Calculated properties

Q: What does AM05 give for Nb<sub>2</sub>C (space group P-3m1, #164)?
A: The volume per atom is 13.9 Å^3/atom.

Q: What does HSE06 give for AlZn<sub>3</sub>Y<sub>2</sub> (space group Cm, #8)?
A: The enthalpy of formation is -0.48 eV atom⁻¹.

Q: What does EAM (force field) give for PdPtFeTa (space group I-4m2, #119) (+2% biaxial strain in the (001) plane) (remark: doubtful: it relaxed to a cell whose proportions differ from the given one's by over 8%)?
A: The lowest q = 0 optical phonon frequency ν<sub>opt</sub> (minus sign if imaginary) is 128.4 1/cm.

Q: What does PBEsol give for TlLaNa<sub>2</sub>I<sub>6</sub> (space group R3, #146)?
A: The bulk modulus B is 13 GPa.

Q: What does MACE-MPA-0 (machine-learned potential) give for Ag<sub>2</sub>GeTe<sub>2</sub>S (space group Cmc2<sub>1</sub>, #36)?
A: The bulk modulus B is 37 GPa.

Task: estimate the PBEsol result for InPd<sub>5</sub> (space group P-62m, #189) (on the lattice of Ag5In).
Answer: electrical resistivity at 300 K 18.9 μΩ-cm

Q: What does r2SCAN give for In<sub>3</sub>P<sub>2</sub>As (space group P-3m1, #164)?
A: The electronic density of states near the Fermi level (within about 0.2 eV) is 0.449 states/eV per atom, the direction-averaged Drude plasma frequency is 5.807 eV, the ω<sub>p</sub> (basal plane) is 5.877 eV, the c-axis Drude plasma frequency is 5.664 eV, the direction-averaged ρλ is 11.75 10⁻¹⁶ Ω m² and the product of resistivity and electron mean free path in the ab plane is 11.59 10⁻¹⁶ Ω m².

Q: What does HSE06 give for K2SnWO6 (space group Fm-3m) (remark: doubtful)?
A: The directionally averaged hole effective mass (harmonic mean) is 1.377 m_e.

Q: What does LDA give for Sr<sub>4</sub>GeSe<sub>5</sub> (space group I4, #79) (remark: doubtful)?
A: The effective mass of electrons is 0.41 m_e.

Q: What does r2SCAN give for Tl<sub>3</sub>La<sub>3</sub>S<sub>3</sub>TeSe<sub>2</sub> (space group Cm, #8) (+5.4% shear strain between [100] and [010])?
A: The lowest q = 0 optical phonon frequency ν<sub>opt</sub> (minus sign if imaginary) is 29.40 1/cm, the average ε<sub>∞</sub> is 6.860 and the isotropically averaged refractive index n(λ → ∞) is 2.619.

Task: estimate the HSE06 result for AuZr<sub>2</sub>P (space group Amm2, #38).
Answer: computed band gap 0.00 eV

Q: What does HSE06 give for InGa2AlN2As2 (space group Pm)?
A: The volume per atom is 17.3 Å^3/atom.

Q: What does r2SCAN give for Zn<sub>3</sub>Pb<sub>2</sub>S<sub>2</sub>Se<sub>3</sub> (space group R3m, #160) (remark: without LO-TO splitting)?
A: The maximum zone-center phonon frequency (no LO-TO splitting) is 307 1/cm.

Task: estimate the r2SCAN result for Ni<sub>4</sub>LaSi (space group Cmmm, #65).
Answer: cell length a 5.213 angstrom, lattice parameter b 8.229 angstrom, unit cell dimension c 3.953 angstrom, D<sub>calc</sub> 7.868 g/cm³, average nearest-neighbor distance 2.463 angstrom and mean Si–neighbor distance (8 nearest neighbors) 2.400 angstrom

Task: estimate the MACE-MPA-0 (machine-learned potential) result for Y2RuMg (space group P4/mmm).
Answer: lowest q = 0 optical phonon frequency ν<sub>opt</sub> (minus sign if imaginary) 78.34 1/cm

Task: estimate the rigid-ion Morse (force field) result for SrZn2O3 (space group Immm) (remark: without LO-TO splitting).
Answer: maximum zone-center phonon frequency (no LO-TO splitting) 644 1/cm